{"compound": "bare Cu(111)", "system": "reaction HfCp(NMe2)3 → C11H22HfN3* + H* (by C-H scission; HfCp(NMe2)3 = (cyclopentadienyl)tris(dimethylamido)hafnium) at a full inhibitor layer of methanesulfonic acid (bound by MeSO3H → CH3SO3* + ½ H2; 5.4 per nm²), 1.48 nm² cell, gas at 10 Pa", "method": "transition-state theory on r2SCAN+rVV10", "remark": "not checked against measurements; a spectator ligand has slipped on or left its metal; an unconfirmed saddle; assumes that the H is carried off; the inhibitors move aside, over an unknown barrier; the reference layer relaxed to a lower form; with estimated vibrations", "base-10 logarithm of the per-site net rate in s⁻¹ at 150 °C, assuming no competing reactions": -14.1, "base-10 logarithm of the per-site net rate in s⁻¹ at 250 °C, assuming no competing reactions": -11.9, "base-10 logarithm of the per-site net rate in s⁻¹ at 350 °C, assuming no competing reactions": -10.4}
{"compound": "a single Ir adatom on Ir(111) under 3% of biaxial tension", "method": "transition-state theory on PBEsol with r2SCAN+rVV10's prefactor", "remark": "not checked against measurements", "per-path rate constant for hopping in the lowest-barrier direction at 25 °C [s⁻¹]": 0.44, "per-path rate constant for hopping in the lowest-barrier direction at 100 °C [s⁻¹]": 170, "per-path rate constant for hopping in the lowest-barrier direction at 250 °C [s⁻¹]": 150000, "per-path rate constant for hopping in the lowest-barrier direction at 400 °C [s⁻¹]": 6.6e+06}